| Compound | System | Functional | Remark | Log10 of an upper bound on the high-pressure rate constant in s⁻¹ (200 °C) | Log10 of an upper bound on the high-pressure rate constant in s⁻¹ (300 °C) | Log10 of an upper bound on the high-pressure rate constant in s⁻¹ (400 °C) |
|---|---|---|---|---|---|---|
| the gas-phase reaction AlBr3 → AlBr2 + Br | - | a collision-limit estimate on PBE0-D3(BJ) | not checked against measurements | -26.5 | -18.9 | -13.5 |
| gas-phase reaction Si(OH)3 → Si(OH)2 + OH | - | a collision-limit estimate on CCSD(T)//PBE0-D3(BJ) | not checked against measurements | -19.1 | -12.8 | -8.4 |
| gas-phase reaction CF3Cl → CF3 + Cl | - | a collision-limit estimate on CCSD(T)//PBE0-D3(BJ) | not checked against measurements | -22.0 | -15.1 | -10.3 |
| gas-phase reaction AlMe2(iBu) → AlMe2 + iBu | - | a collision-limit estimate on ωB97M(2)//PBE0-D3(BJ) | not checked against measurements | -17.6 | -11.2 | -6.6 |
| gas-phase reaction Si(nBu)F3 → SiF3 + nBu | - | a collision-limit estimate on CCSD(T)//PBE0-D3(BJ) | not checked against measurements | -25.4 | -17.5 | -11.9 |
| gas-phase reaction Si(OMe)3(O2CH) → Si(OMe)3 + O2CH | - | a collision-limit estimate on PBE0-D3(BJ) | not checked against measurements | -35.9 | -26.2 | -19.5 |
| gas-phase reaction B(NiPr2)3 → B(NiPr2)2 + NiPr2 | - | a collision-limit estimate on r²SCAN-D4//PBE0-D3(BJ) | not checked against measurements | -15.4 | -8.8 | -4.1 |
| gas-phase reaction [La(iPr)3]2 → 2 La(iPr)3 | - | a collision-limit estimate on ωB97M-V//PBE0-D3(BJ) | not checked against measurements | 1.8 | 5.0 | 7.2 |
| gas-phase reaction Se(NCO)2 → Se(NCO) + NCO | - | a collision-limit estimate on ωB97M-V//PBE0-D3(BJ) | not checked against measurements | -9.2 | -4.4 | -1.1 |
| the gas-phase reaction Zr(nPr)Cl3 → ZrCl3 + nPr | - | a collision-limit estimate on ωB97M-V//PBE0-D3(BJ) | not checked against measurements | -11.5 | -6.1 | -2.4 |
| gas-phase reaction Sc(mmp)3 → Sc(mmp)2 + mmp | mmp: 1-methoxy-2-methyl-2-propoxo | a collision-limit estimate on PBE0-D3(BJ) | not checked against measurements | -35.3 | -25.3 | -18.3 |
| gas-phase reaction Ti(SMe)4 → Ti(SMe)3 + SMe | - | a collision-limit estimate on ωB97M(2)//PBE0-D3(BJ) | not checked against measurements | -15.2 | -9.3 | -5.1 |
| gas-phase reaction SiF3(NCO) → SiF3 + NCO | - | a collision-limit estimate on PBE0-D3(BJ) | not checked against measurements | -39.2 | -29.1 | -22.1 |
| gas-phase reaction [GaCl2(SMe)]2 → 2 GaCl2(SMe) | - | a collision-limit estimate on PBE0-D3(BJ) | not checked against measurements | 1.9 | 5.0 | 7.2 |
| the gas-phase reaction [CoBr2]2 → 2 CoBr2 | - | a collision-limit estimate on PBE0-D3(BJ) | not checked against measurements; a ground state's spin is unsure | 3.4 | 5.9 | 7.7 |
| the gas-phase reaction Lu(NEtMe)3 → Lu(NEtMe)2 + NEtMe | - | a collision-limit estimate on ωB97M(2)//PBE0-D3(BJ) | not checked against measurements | -17.1 | -10.5 | -5.8 |
| the gas-phase reaction [AlBr3]2 → 2 AlBr3 | - | a collision-limit estimate on ωB97M(2)//PBE0-D3(BJ) | not checked against measurements | 6.2 | 8.4 | 10.0 |
| the gas-phase reaction RhCl3 → RhCl2 + Cl | - | a collision-limit estimate on ωB97M-V//PBE0-D3(BJ) | not checked against measurements; unsure, as CCSD(T) disagrees; a ground state's spin is unsure | -4.8 | -1.1 | 1.4 |
| gas-phase reaction W(CO)5(PMe3) → W(CO)5 + PMe3 | - | a collision-limit estimate on CCSD(T)//PBE0-D3(BJ) | not checked against measurements | -6.2 | -1.9 | 1.1 |
| gas-phase reaction [Ga(SMe)3]2 → 2 Ga(SMe)3 | - | a collision-limit estimate on ωB97M-V//PBE0-D3(BJ) | not checked against measurements | 6.9 | 9.0 | 10.4 |
| gas-phase reaction TiCl3(NH2) → TiCl2(NH2) + Cl | - | a collision-limit estimate on ωB97M(2)//PBE0-D3(BJ) | not checked against measurements | -26.5 | -19.0 | -13.7 |
| the gas-phase reaction ZrH(OMe)3 → ZrH(OMe)2 + OMe | - | a collision-limit estimate on ωB97M-V//PBE0-D3(BJ) | not checked against measurements | -35.1 | -25.5 | -18.8 |
| gas-phase reaction Ru(CO)4(PEt3) → Ru(CO)4 + PEt3 | - | a collision-limit estimate on ωB97M(2)//PBE0-D3(BJ) | not checked against measurements | -3.2 | 0.8 | 3.6 |
| the gas-phase reaction MoCl5(thf) → MoCl5 + THF | thf: tetrahydrofuran | a collision-limit estimate on PBE0-D3(BJ) | not checked against measurements | 10.1 | 11.6 | 12.6 |